Computed values

According to MACE-MPA-0 (machine-learned potential), tetragonal Ni2Al3 (#139) has a volume of 12.7 Å³ per atom.
At the hybrid DFT (HSE06) level, BaSr2Te3 (C2/c) shows a bulk modulus of 33 GPa.
According to SCAN+rVV10, tetragonal NpAs2 (#129) has a net magnetic moment of 0.99 μB per atom.
According to SevenNet-l3i5 (machine-learned potential), the (110) surface of AgCu9 (P4/m) (12.2 Å film) has a surface energy of 1.61 J/m².
According to hybrid DFT (HSE06), a neutral Pt vacancy (site 2 of 4) in Sr3Pt8Zn (Cm) (36-atom cell) has a density of states within about 0.4 eV of the Fermi level of 0.378 states/eV per atom.
At the AM05 level, a Cd-for-Bi substitution (next to 8 Bi and 4 Sr) in tetragonal ordered Sr0.5Ca0.5Bi3 (#123) (1 in 24) (remark: doubtful: it includes the strain energy of another functional's geometry) shows a substitution energy of 0.28 eV.
According to DFT (PBEsol), tetragonal Nb2Cu (#140) has a volume of 15.7 Å³ per atom.
According to SOGGA, Ba2Sr2TiCoO8 (Amm2) (remark: doubtful: the average over energy may be far from the value at the Fermi level itself, and can even change the other way) has a density of states within about 0.4 eV of the Fermi level of 0.323 states/eV per atom.
According to DFT (r2SCAN), a monoclinic CaV3O8(110) slab (#12) (4.7 Å film) has a largest spin moment on one atom of 0.824 μB.
According to vdW-DF-cx, neutral interstitial S in triclinic Sb6S2Te7 (#2) (30-atom cell, from the pure elements) (remark: doubtful: it includes the strain energy of another functional's geometry) has a formation energy of 0.29 eV.
According to HISS, a Pb-for-Bi substitution (site 1 of 2) in rhombohedral MgBiO3 (#146) (25% Pb) has a theoretical gap between filled and empty levels of 1.208 eV, a net spin moment of the cell of 1 μB and a largest spin moment on one atom of 0.194 μB.
At the hybrid DFT (HSE06) level, the (010) surface of Y2PdGe (Amm2) (5.8 Å film) shows a theoretical band gap of 0.00 eV.